First-principles data

## ordered Mg0.25Cd0.25Zn0.5Se0.5S0.5 (space group C2), -2.25% biaxial strain in the (001) plane
hybrid DFT (HSE06) results
distance from Se to its farthest first-shell neighbor: 2.609 Å
strain perpendicular to the (001) plane: 2.462 %

## ZrSn2S4Se2 (space group Cm), +0.75% biaxial strain in the (010) plane
r²SCAN+D3(BJ) results
distance from Se to its farthest first-shell neighbor: 2.816 Å
strain perpendicular to the (010) plane: -0.231 %